First-principles data

Ca3Sc4O9 in C2/m, ion: Li, by: interstitial, directions: 1
functional: a search for hops corrected in HSE06 (with a learned potential, which alone relaxed some or all structures)
lithium interstitial migration energy along the most favorable pathway (HSE06): 1.98 eV